Computed values

| Crystal | Case | Functional | Remark | Shortest N–H bond length [Å] | Longest N-H bond distance [Å] | Shortest N–Si bond length [Å] | Longest N-Si bond distance [Å] | H···N length of the shortest donated hydrogen bond [Å] |
|---|---|---|---|---|---|---|---|---|
| β-Si3N4(0001) with 6.0 NH2 and 6.0 NH per nm² | surface N atom (bonded to 2 H and 2 Si; donating 2 H bonds to N; 1.4 Å below the adsorbate-free surface's top heavy atom) beside the adsorbed product of the step N-H* + MoCl5 → N-MoCl4* + HCl, coverage 0.67 per nm² | r2SCAN+rVV10 | the product may have lower forms | 1.03 | 1.05 | 1.82 | 1.84 | 1.91 |